Computed values

r²SCAN+rVV10 gives NH3 adsorbed on hydroxylated monoclinic HfO2(001), with 7.6 bridging OH per nm² (coverage 0.95 per nm², intact) a shortest N(adsorbate)-Hf(surface) bond length of 2.37 Å, a d$_{min}$(H···O) for N-H···O hydrogen bonds donated by the adsorbate of 2.23 Å and a maximum change in N–H bond length upon adsorption of 0.008 Å.